DFT results

the step HCOOH* → CHOH* + O* on DMPD-precovered Ru(0001) (1.3 DMPD/nm²) (1.59 nm² cell, dmpd: 2,4-dimethylpentadienyl) was studied in harmonic transition-state theory on rev-vdW-DF2 (remark: this method missed its lab check on clean surfaces' barriers; any barrier to entering the layer is left out), where its log₁₀ of the reaction probability per gas-surface collision at 300 °C, without blocking by the layer equals -3.2.

Within harmonic transition-state theory on optB88-vdW//rev-vdW-DF2, MoF6* → MoF5* + F* on Mo(321) already carrying 7.2 × 10¹⁴ CO/cm² (1.11 nm² cell) (remark: the same calculation in rev-vdW-DF2 missed its lab check on clean surfaces' barriers; the layer rearranges into a higher form than its reference, and a lower one may exist; may be too fast, as any rise to the separated fragments isn't counted) is found to have a log₁₀ of the reaction probability per gas-surface collision at 300 °C, without blocking by the layer of 0.0.

Within harmonic transition-state theory on RPBE//rev-vdW-DF2, HCHO(ads) → CH2(ads) + O(ads) on acetylacetonate-covered Ir(111) (3.1 ligands/nm²) (1.61 nm² cell, acac: acetylacetonate) (remark: the layer has a lower arrangement that the search missed; the barrier may be too high, as the path starts above the reactants' lowest state; the search may have missed a lower arrangement of the layer) is found to have a log₁₀ of the reaction probability per gas-surface collision at 300 °C, without blocking by the layer of -23.4.